First-principles data

MgScCu2 (Fm-3m), (111) plane strained biaxially by -1% / PBEsol (remark: without LO-TO splitting) / highest-frequency Γ mode without LO–TO splitting: 287 cm-1
ScZrIn (I4mm) / HSE06 / min. optical phonon freq. at Γ (imag. as negative): 129.2 cm-1